DFT results

r2SCAN with HSE06 band edges predicts that B on Ge's site in antifluorite Mg2Ge (space group Fm-3m) has a (0/-) acceptor level above the valence band of 0.02 eV and a (0/-) acceptor level below the conduction band of 0.49 eV.

r2SCAN with HSE06 band edges predicts that a Ti substitutional on Al in aluminium oxide (space group #33) (site 4a at 0.17 0.03 0) has a (+/0) donor level above the valence band of 4.30 eV, a (+/0) donor level below the conduction band of 2.70 eV, a (0/-) acceptor level above the valence band of 6.28 eV and a (0/-) acceptor level below the conduction band of 0.72 eV.

r2SCAN+rVV10 with HSE06 band edges predicts that a F substitutional on S in SnGeS3 (space group #14) (site 4e at 0.05 0.68 0.92) has a (+/-) transition level above the valence band of 0.91 eV and a (+/-) transition level below the conduction band of 1.26 eV.

HSE06 gives Al vacancy in CdAl4As4Se (space group R3m) (site 3a at 0 0 0.59) (remark: further charges may be stable) a (2-/3-) triple acceptor level above the valence band of 1.45 eV and a (2-/3-) triple acceptor level below the conduction band of 0.79 eV.

r2SCAN with HSE06 band edges predicts that interstitial Mg in rutile MgF2 (space group P42/mnm) (remark: further charges may be stable) has a (2+/0) transition level above the valence band of 8.18 eV and a (2+/0) transition level below the conduction band of 1.29 eV.

r2SCAN with HSE06 band edges gives a Sr substitutional on Ag in Ag2TeS3 (space group #9) (site 4a at 0.0 0.28 0.46) a (+/-) transition level above the valence band of 1.50 eV and a (+/-) transition level below the conduction band of 0.77 eV.

HSE06 predicts that a Mg substitutional on Al in GaAlO3 (gallium aluminum oxide) (space group #33) (site 4a at 0.19 0.16 0.41) (remark: further charges may be stable) has a (0/-) acceptor level above the valence band of 1.15 eV and a (0/-) acceptor level below the conduction band of 4.13 eV.

HSE06 gives a Ca monovacancy in triclinic CaGe2O5 a (2+/+) double donor level above the valence band of 0.44 eV, a (2+/+) double donor level below the conduction band of 4.18 eV, a (-/2-) double acceptor level above the valence band of 1.61 eV and a (-/2-) double acceptor level below the conduction band of 3.01 eV.

HSE06 gives the complex formed by a Ga substitutional on Si and a C monovacancy in 4H-silicon carbide a (+/0) donor level above the valence band of 2.07 eV, a (+/0) donor level below the conduction band of 1.07 eV, a (0/-) acceptor level above the valence band of 2.46 eV and a (0/-) acceptor level below the conduction band of 0.68 eV.

HSE06 gives the Au interstitial in C-type yttrium(III) oxide (remark: further charges may be stable) a (4+/3+) transition level above the valence band of 0.08 eV, a (4+/3+) transition level below the conduction band of 5.57 eV, a (3+/2+) triple donor level above the valence band of 1.21 eV, a (3+/2+) triple donor level below the conduction band of 4.44 eV, a (2+/+) double donor level above the valence band of 1.24 eV and a (2+/+) double donor level below the conduction band of 4.41 eV.

r2SCAN with HSE06 band edges predicts that interstitial H in CuAu-ordered GaAlAs2 (space group P-4m2) has a (+/-) transition level above the valence band of 0.81 eV and a (+/-) transition level below the conduction band of 1.03 eV.

r2SCAN with HSE06 band edges gives F on S's site in AgCd2AlS4 (space group I-42m) (remark: further charges may be stable) a (+/-) transition level above the valence band of 1.94 eV and a (+/-) transition level below the conduction band of 0.53 eV.